## amorphous InGaZnO4 of low density (4.75 g/cm³), O atom (bonded to 3 Ga and 1 Zn at 1.93 to 2.10 Å), defect-free, quenched sample 2
r²SCAN with semicore states results
remark: such values missed their lab check; a learned potential made the glass; the sign means little, as η is near 1
¹⁷O quadrupole coupling constant (C_Q): -1.60 MHz